compound  symmetry  case  method  remark  result
reaction Al(C2H5)2(Cp)* → Al(C2H5)(Cp)* + C2H5* on Al-terminated NiAl(100)  -  -  RPBE//rev-vdW-DF2  -  Ea,app (from the gas-phase reactant) -0.68 eV
aqueous Si-N scission of Si(NH2)2(OH)-NH2 (SiN cluster model) by 2 HF  -  1 M pre-complexed etchant, +3 explicit H2O, associative route  LC-ωPBE-D3(BJ)/SMD//B3LYP-D4  this method missed its lab check  product-complex free energy at 25 °C, referenced to the free reactants -120.3 kJ mol⁻¹
cubic ZnS (F-43m) containing 1.6×10²¹ cm⁻³ substitutional I on S sites (6.25% site fraction)  -  periodically repeated neutral dopants, lattice constants fixed at the undoped r2SCAN values, no SOC  LAK on r2SCAN geometries  the same calculation in HSE06 missed its lab check; the sampled k-points may miss some valleys  increase in the optical gap ΔEg,opt (undoped host, equal electron density in jellium) 1.224 eV; m*e,opt of the undoped host at matched carrier density with jellium compensation 0.520 m_0; intraband plasma frequency of the pure host at equal electron doping with a homogeneous neutralizing background 2.06 eV
the transition state of the gas-phase ligand exchange TaBr5 + BCl3 → TaBr4Cl + BBrCl2  -  singlet path, step 2 of 2  ωB97X-D3(BJ)  -  d(Ta–Br) for the bond broken by the reaction 2.81 Å; Ta-Br Mayer bond order (bond broken by the reaction) 0.42; d(B–Cl) for the bond broken by the reaction 2.43 Å; B-Cl Mayer bond order (bond broken by the reaction) 0.31; Ta-Cl bond distance (bond that forms during the reaction) 2.40 Å; Ta-Cl Mayer bond order (bond formed by the reaction) 0.88
theta-Al2O3  C2/m  V_Al-H_i associate, charge 0, C1 symmetry, local vibrational mode: the only one, mainly a stretch of O-H  r²SCAN  -  1D anharmonic fundamental frequency along this mode 3538 cm-1; first-overtone band position including anharmonicity 6895 cm-1; ν_anh(0→1) with D replacing H 2610 cm-1; frequency ratio r = ω_H/ωD including anharmonicity 1.355; anharmonic frequency shift relative to the harmonic value -4.7 %
a-InGaO (In:Ga = 1:5)  -  O atom (bonded to 1 In and 2 Ga at 1.84 to 2.26 Å), sample 3, generated by quenching, no defect introduced  r²SCAN  such values missed their lab check; a learned potential made the glass  nuclear quadrupole coupling constant C_Q of ¹⁷O 6.10 MHz; EFG asymmetry parameter η 0.49
NH2 adsorbed on bare tetragonal SrTiO3(001), SrO-ended  -  coverage 0.83 per nm², intact  r2SCAN+rVV10  not checked against measurements; the real surface's reconstruction is left out  adsorption energy (negative if bound) -0.71 eV
a-GaZnO (Ga:Zn = 2:1)  -  Ga atom (bonded to 4 O; 2.95 Å from the defect) at an O vacancy holding two H (charge +2; as one H on metal and a hydroxyl; the missing O was bonded to 2 Ga and 1 Zn; nearest metals Zn at 1.7 Å, Ga at 1.8 Å, Ga at 3.1 Å, Ga at 3.3 Å and Ga at 3.3 Å)  r²SCAN  such values missed their lab check; a learned potential made the glass; includes a lasting rearrangement of the glass  gallium-71 quadrupolar coupling C_Q -18.4 MHz; EFG asymmetry parameter η 0.14
α-cristobalite SiO2(101) with 2.4 OSiMe3 and 2.4 OH per nm²  -  surface C atom (bonded to 3 H, and to S of the adsorbate; 1.0 Å below the adsorbate-free surface's top heavy atom) beside reacted SF4 (split into CH3F3S (with CH3 from the slab, with no bond to the surface) and F (on Si)), coverage 0.61 per nm²  r2SCAN ΔSCF on r2SCAN+rVV10 geometries  its lab check passed, but had no case like this; one of several forms of this termination; other products may be lower  C 1s binding energy (referenced to the vacuum level of the adsorbate-free surface, calibrated to one measured line) 290.44 eV
a-GaZnO (Ga:Zn = 1:2)  -  O atom (neighbours Zn at 1.95 Å (which has 4 O), Zn at 1.98 Å (3 O), Ga at 2.00 Å (4 O), Zn at 2.10 Å (4 O); 2.28 Å from the defect) at an O vacancy (charge 0; the missing O was bonded to 2 Ga and 2 Zn; nearest metals Ga at 1.5 Å, Zn at 1.5 Å, Ga at 1.9 Å, Zn at 2.9 Å and Ga at 3.5 Å)  r2SCAN with a full core hole  such values missed their lab check; a learned potential made the glass  chemical shift of the O K absorption edge onset vs. the same atom with the defect absent -0.36 eV; O K-edge XANES centroid shift (same atom, with defect minus without) -0.11 eV
gaseous Co(iPr-amd)2  -  name: bis(N,N'-diisopropylacetamidinato)cobalt  r2SCAN-D4//ωB97X-D3(BJ)  not checked against measurements; not a one-electron transition, so may not be a spectrum's first strong band  vertical ionisation energy (VIE) 6.08 eV
cleavage of AlHCl2* into AlHCl* and Cl* on Al/Cu-terminated η2-CuAl(001) (setting with b shortest and a longest)  -  -  optB88-vdW//rev-vdW-DF2  this method puts whole depositions too far uphill  ΔEr (each adsorbed species calculated separately) 0.04 eV
hydroxylated (0001) surface of wurtzite ZnO with 5.6 bridging OH groups per nm²  -  surface O atom (bonded to Zn, and to Cl of the adsorbate; 0.7 Å above the adsorbate-free surface's top heavy atom) beside reacted ClF3 (split into ClF2 (on O and Zn) and F (on Zn)), surface coverage 0.92 nm⁻²  r2SCAN+rVV10  the slab has an unscreened polarization field; other products may be lower  r(O-Zn) 2.09 Å; surface–adsorbate O–Cl bond length 1.53 Å
substitutional Bi on the Ru site in amorphous Ru50Ta50  -  mean value over the sites sampled  RPBE on r2SCAN geometries  not checked against measurements; a learned potential made the glass; only 2 sites gave a value  substitution energy with bulk Bi and bulk Ru as reference states 2.10 eV
β-Ga2O3  -  Ca_Ga-F_O associate, spin-1/2 center with net charge +1 and roughly C1 symmetry, on the oxygen site surrounded by 3 Ga at 1.91 Å on average and the gallium site surrounded by 6 O at 2.00 Å on average  PBEsol on HSE06 geometries  -  total spin population on the Ca atoms 0.00 electrons; total spin population on the F atoms 0.00 electrons; total spin population on the Ga atoms -0.01 electrons; total spin population on the O atoms 1.02 electrons
o-HfO2  Pca21  Ti_Hf-O_i associate, -1 charge state, S = 1/2, symmetry close to C1  DD-PBE0 on HSE06 geometries  this charge is never the stable one; the electron may be partly the host's own  total spin population on the Hf atoms -0.01 electrons; total spin population on the O atoms 1.02 electrons; total spin population on the Ti atoms -0.01 electrons
diffusion of nitrogen along the Σ3 (111)[1-10] symmetrical tilt grain boundary in body-centered cubic tungsten  -  -  RPBE  the same calculation in r2SCAN missed its lab check  activation energy Q for diffusion parallel to [1-10], incl. any defect formation 2.19 eV; activation energy Q for diffusion parallel to [11-2], incl. any defect formation 2.19 eV; activation energy in the easiest direction minus the bulk value 1.51 eV; activation enthalpy of s·δ·Dgb relative to volume diffusion, lowest-energy direction -1.45 eV
In0.5Ga0.5P(001)-2x2 covered with H  -  band of the symmetric C-H stretch of CH3 bonded to Zn (one mode per cell) at the reacting site after the step Zn(CH3)2(g) + H* → ZnCH3* + CH4(g) (at a surface P atom; with one H on each dimer), supercell cross-section 1.3 nm²  r2SCAN+rVV10  not checked against measurements; the product may have lower forms  IR intensity per cell with the field normal to the surface 8.9 km/mol
hydrogen-passivated Si0.5Ge0.5(100)-2×1 surface with a single H bonded to every dimer atom  -  etch step (*Ge)SiH3 + *Ge-H → *Ge + *Ge + SiH4(g) (SiH4 leaving, with a neighbour's H; once the site has reacted with 2 H2), Si site, reactant r(Si-H) = 1.48, 1.48, 1.49 Å and r(Si-Ge) = 2.39 Å, rupture of the 2.39 Å bond, A_cell = 1.22 nm²  r2SCAN+rVV10  this method missed its lab check on barriers; one random arrangement of the alloy  energy barrier 1.53 eV
a-InZnO (In:Zn = 1:2)  -  O atom (neighbours Zn at 1.92 Å (which has 4 O), Zn at 1.92 Å (4 O), Zn at 2.01 Å (4 O), Zn at 2.20 Å (4 O)), non-defective cell, melt-quench realization 3, spectrum broadened by 1 eV, photon energies calibrated using the experimental ZnO peak  r2SCAN with a full core hole  such values missed their lab check; a learned potential made the glass  oxygen K-edge XAS onset (0.25 Mb cross-section threshold) 531.84 eV; O K-edge XAS intensity-weighted average energy (IWAE, 528–548 eV) 538.70 eV; photon energy hν of the single maximum in the O K-edge photoabsorption cross-section 534.4 eV
GaN  P63mc  interstitial O at the threading mixed (a+c) dislocation, Burgers vector 1/3⟨11-23⟩, line along [0001], glide plane (1-100), lowest core structure found, one defect per 10.4 Å of line  r²SCAN  this method missed its lab check in Si; the core shifts or is rebuilt, so it depends on the defects' spacing; may not be converged with the cell's size  defect–dislocation interaction energy at EF = Eg/2 above the VBM, attraction counted as positive, charge +1 at the core and 0 in bulk 4.26 eV; segregation energy to the dislocation for charge state +1, sign chosen so that positive means attraction 4.44 eV; segregation energy to the dislocation for charge state 0, sign chosen so that positive means attraction 3.58 eV; segregation energy to the dislocation for charge state -2, sign chosen so that positive means attraction 4.88 eV
gas-phase abstraction Co(EtCp)2 + OH → Co(cyclo[C(CHCH3)CHCHCHCH])(EtCp) + H2O  -  -  transition-state theory with Eckart tunneling on ωB97M-V//ωB97X-D3(BJ)  not checked against measurements; overstated, as the saddle lies below the reactants  log10 k_HPL at 100 °C (k in cm³/molecule/s) -9.4; log10 k_HPL at 200 °C (k in cm³/molecule/s) -9.8; log10 k_HPL at 300 °C (k in cm³/molecule/s) -10.3; log10 k_HPL at 400 °C (k in cm³/molecule/s) -10.6
bare Rh(111) surface  -  band of the antisymmetric C-H stretch of CH2 bonded to C and Zn (mixed with the antisymmetric C-H stretch of CH3 bonded to C; one mode per cell) at the reacting site after the step ZnEt2 → ZnEt* + Et*, supercell cross-section 1.0 nm²  PBEsol  such values missed their lab check in r2SCAN+rVV10; the product may have lower forms  wave number (harmonic) 3025 cm-1
Si  -  Ga_Si-Te_Si associate, net spin moment: 0 μB for charge +1, 1 μB for charge 0  DD-r2SCAN  depends on the cell's size; such values missed their lab check  relaxation energy in charge state +1, from the equilibrium geometry of charge state 0 0.03 eV; Huang–Rhys S of the final charge state +1 after a vertical transition at the geometry of charge state 0 1.5; effective phonon energy ħΩ in charge state +1, along the +1/0 configuration coordinate 20 meV; relaxation energy in charge state 0, from the equilibrium geometry of charge state +1 0.02 eV; Huang–Rhys S of the final charge state 0 after a vertical transition at the geometry of charge state +1 1.3; effective phonon energy ħΩ in charge state 0, along the +1/0 configuration coordinate 18 meV
amorphous In-Ga-Zn oxide (In:Ga:Zn = 3:1:2)  -  nearest metal to an H on metal at an O vacancy holding one H (charge -1; with two electrons trapped on metals)  r²SCAN  such values missed their lab check; a learned potential made the glass; most sites may ionize in a larger cell; most sites are probably less stable than at charge +1  mean abs(C_Q) of ⁶⁷Zn for 9 sites with Zn as that atom 19.8 MHz; min abs(C_Q) of ⁶⁷Zn over 9 sites where the atom is Zn 9.1 MHz; unsigned ⁶⁷Zn QCC (C_Q), max. over 9 Zn sites 27.1 MHz; variability (1 SD) in the magnitude of the ⁶⁷Zn QCC (C_Q) across 9 Zn-occupied sites 6.0 MHz; absolute ⁷¹Ga C_Q (mean of 4 sites where that metal is Ga) 24.4 MHz; min abs(C_Q) of ⁷¹Ga for 4 sites with Ga as that atom 21.0 MHz
cubic Al4Sb3As  P-43m  point defect Au_Al, ordered phase of the alloy  r2SCAN+rVV10  this charge state isn't settled  Q_Bader(Au), q = 0 -0.43 e
CoSn  P6/mmm  CoSn-type structure, in shear on (0001) along [-12-10], other stresses relaxed  r²SCAN  run without spin, though a magnetic state lies lower at the highest stress  relative volume change at 21% shear strain 2.2 %; relative volume change at 24.5% shear strain 2.9 %; relative volume change at 28% shear strain 3.5 %; relative volume change at 31.5% shear strain 4.3 %; relative volume change at 35% shear strain 4.9 %
GaP (gallium phosphide)  -  O_P-H_i associate, charge 0, C3v symmetry, local vibrational mode: the 3rd highest of 4, shared by the defect's O and H, 2-fold degenerate  PBEsol at r2SCAN's lattice  the cell may be too small  harmonic vibrational frequency (64-site supercell, single k-point) 422 cm-1
missing O atom with 2 H atoms added, near the boundary of amorphous Al2O3 on amorphous SiO2  -  at a depth of 0.5 Å in amorphous SiO2 from interface 1  TASK  one site in one model; a metastable level in HSE06; the passivant doesn't stay bonded at the defect; a nearby site is lower; a lower state of another sort isn't counted; includes a wider rearrangement of the stack; the same calculation in HSE06 missed its lab check  thermodynamic transition level ε(+2/+1) relative to the valence band maximum of amorphous Al2O3 3.91 eV
regular O atom (as a self-trapping site) near the interface of SiO2 on the polar faces of 4H-SiC  -  1.0 Å from interface 1 on the amorphous SiO2 side, Si-face (0001) 4H-SiC/SiO2 interface, bonded to 2 Si atoms  HSE06  one site in one model; shallow levels aren't counted  most stable charge state from the VBM to the CBM of 4H-SiC 0.00 e
a-InGaO (In:Ga = 2:1)  -  In atom (bonded to 6 O at 2.09 to 2.34 Å), sample 5, generated by quenching, no defect introduced  r²SCAN  such values missed their lab check, which had only other elements; a learned potential made the glass; the sign means little, as η is near 1  quadrupole coupling constant C_Q of ¹¹⁵In 172 MHz; EFG asymmetry parameter η 0.90
amorphous In-Ga-Zn-O (In:Ga:Zn = 2:3:1)  -  Zn atom (bonded to 4 O; 2.87 Å from the defect) at an O vacancy (charge 0; the missing O was bonded to 2 In and 1 Ga; nearest metals Ga at 1.5 Å, In at 2.4 Å, In at 2.5 Å, Zn at 2.9 Å and Ga at 2.9 Å)  r²SCAN  not checked against measurements; a learned potential made the glass; with the core hole its sign may differ  initial-state ΔBE(Zn 1s) vs. the Zn mean in the defect-free film -0.44 eV; Zn 1s binding energy shift in the initial-state approximation, relative to the same atom without the defect -0.01 eV